Computed values

Formula, Space group, Case, expt., Functional, Result
AuSeH, P-1, -, -, rev-vdW-DF2, frequency of the lowest Γ-point optical mode (negative values denote imaginary frequencies) 49.22 cm⁻¹
Ga2In2AsSb3, Pmm2, "+2% biaxial strain in the (100) plane, other dimensions held", -, SG4, frequency of the lowest Γ-point optical mode (negative values denote imaginary frequencies) 36.72 cm⁻¹
BiSc2NaO6, R3, at 8 GPa, -, SevenNet-0 (machine-learned potential), frequency of the lowest Γ-point optical mode (negative values denote imaginary frequencies) 144.5 cm⁻¹
RbMgBiCl6, P312, -, -, PBEsol, frequency of the lowest Γ-point optical mode (negative values denote imaginary frequencies) 32.47 cm⁻¹; one-third of the trace of the high-frequency dielectric tensor 2.966; orientationally averaged refractive index in the long-wavelength limit 1.722; signed birefringence (nε − nω) -0.156
PbCoFeCr, F-43m, -, -, PBEsol, frequency of the lowest Γ-point optical mode (negative values denote imaginary frequencies) 182.6 cm⁻¹
HgNa3F6, R3, -, -, PBEsol, frequency of the lowest Γ-point optical mode (negative values denote imaginary frequencies) 52.43 cm⁻¹
ZnS, P3m1, -, "ZnS (phase not stated): electronic permittivity 5.17; ZnS (wurtzite, P63mc): size of the birefringence 0.004 (single crystal, at 1400 nm); ZnS (β, F-43m): refractive index 2.3 (300 K)", PBEsol, frequency of the lowest Γ-point optical mode (negative values denote imaginary frequencies) 33.09 cm⁻¹; one-third of the trace of the high-frequency dielectric tensor 6.060; orientationally averaged refractive index in the long-wavelength limit 2.462; signed birefringence (nε − nω) 0.013
chalcopyrite InAgTe2, -, -, -, HSE06, frequency of the lowest Γ-point optical mode (negative values denote imaginary frequencies) 32.23 cm⁻¹
BeCaPH, P3m1, -, -, r²SCAN, frequency of the lowest Γ-point optical mode (negative values denote imaginary frequencies) 221.4 cm⁻¹
AgHg2GaTe4, I-42m, -, -, MACE-MPA-0 (machine-learned potential), frequency of the lowest Γ-point optical mode (negative values denote imaginary frequencies) 27.47 cm⁻¹
Co2SrP2, P3221, on the lattice of SrIr2P2, -, SevenNet-l3i5 (machine-learned potential), frequency of the lowest Γ-point optical mode (negative values denote imaginary frequencies) -58.77 cm⁻¹
Sr2CdAsSb, Cmc21, -, -, HSE06, frequency of the lowest Γ-point optical mode (negative values denote imaginary frequencies) 51.90 cm⁻¹